Computed values

With r2SCAN+rVV10, we obtain for a polar o-phase (Pca21) HfO2 (111) film with 2 layers of metal ions and vacuum on both sides (polar axis c, with 4 H2O taken up on each face and 1 × (H⁺ taken off on the positive face and H⁺ added on the negative face) per 45 Å² cell) (remark: not checked against measurements) a diagonal component of the surface stress tensor along the 7.11 Å cell edge (tension positive) of 0.88 N/m, a surface stress perpendicular to the 7.11 Å cell edge (tensile positive) of 0.70 N/m and an unsigned shear surface stress along the cell's 7.11 Å side of 0.12 N/m.